Computed values

At the PBEsol+SOC level, TiCoNiAl3 (I4/mmm) (remark: doubtful: it includes the strain energy of another functional's geometry) shows a mixing energy relative to TiNi₂Al₃ and TiCo₂Al₃ in the P4/mmm structure of 18.88 meV atom⁻¹.